## gas-phase reaction MoO2(acac)2 + SiH3NHSiH3 → MoO(N(SiH3)2)(acac)2(OH), second reactant: a molecular model of an imide bridge; surface modeled: silicon nitride; acac: acetylacetonate
ωB97X-D3(BJ) results
Hirshfeld charge on the Mo in the first reactant: 0.93 e
H-N distance (reacting bond in the second reactant): 1.01 Å
H-N Mayer bond order (reacting bond in the second reactant): 0.91

## the gas-phase oxidative addition MoCl4 + SiHCl3 → MoH(SiCl3)Cl4
ωB97X-D3(BJ) results
Hirshfeld charge on the Mo in the first reactant: 0.61 e
Si-H distance (reacting bond in the second reactant): 1.47 Å
Si-H Mayer bond order (reacting bond in the second reactant): 0.94
Hirshfeld charge on the Si in the second reactant: 0.35 e